Calculated properties

With r2SCAN+rVV10, we obtain for a (10-11) slab of La2YO3 [P-3m1] a specific surface energy of 1.31 J/m2.
Calculations on a (11-20) slab of MoIn26P26Cl [R3m] with r2SCAN+rVV10 yield a specific surface energy of 0.77 J/m2.
With r2SCAN, we obtain for CsCuZnTe2 [I-4m2] (remark: with spin-orbit coupling) an E_hull (compound itself excluded from the hull) of 31 meV/atom.
With r2SCAN, we obtain for Tm3BO6 [Cmc21] (remark: 4f moments left out) a net magnetization of 0.00 μB per atom.
Calculations on WAl4 [Cm] with the RPA on the rivals' mixture (on r2SCAN's orbitals) yield an E_RPA(compound) − E_RPA(competing phases) of 5 meV/atom.
Calculations on InCrO3 [P2_1/c] with r2SCAN+U yield a mean atomic volume of 11.3 A^3/atom.
With r2SCAN, we obtain for the (102) surface of HfTaSi [Pnma] a specific surface energy of 2.63 J/m2.
With PBEsol, we obtain for TiSeS [Pnma] a ΔHf of -1.24 eV/atom.
With r2SCAN, we obtain for Lu12Zr10GeSiO42 [P1] a mean atomic volume of 14.2 A^3/atom.
Calculations on Ac2RuRhGe2 [P-4m2] with PBEsol yield a ΔHf of -0.73 eV/atom.
Calculations on a neutral O vacancy in Rb2CoTe3O12 [C2/m] with r2SCAN+U yield a change in net spin moment caused by a single vacancy of 2 μ_B.
Calculations on ZnGa8Al3As12 [P-42m] with r2SCAN yield a ΔHf of -0.46 eV/atom.
With r2SCAN, we obtain for a (121) slab of CuPd7S8 [P-4] (remark: on the second side of (121), next to Pd and S) an activation barrier Ea for dissociative adsorption of H2(g) calculated with the r2SCAN functional of 0.05 eV, an activation barrier Ea for H2(ads) dissociation calculated with the r2SCAN functional of 0.49 eV, a r²SCAN transition state energy for dissociative chemisorption of H2 of 0.05 eV and a r2SCAN dissociative adsorption energy of H2 (adjacent fragments) of -0.08 eV.
Calculations on Ta2MoS6 [P6_3/mcm] with r2SCAN yield a mean atomic volume of 19.9 A^3/atom.
With HSE06, we obtain for Sr4Ca6(O2)(PO4)6 [P3] a calculated min. direct gap of 4.69 eV and a calculated energy gap including spin-orbit interaction of 4.68 eV.
Calculations on Y7Cu16TcO32 [C2] with r2SCAN+U yield a density ρ of 6.24 g/cm³ and an E_hull (compound itself excluded from the hull) of 36 meV/atom.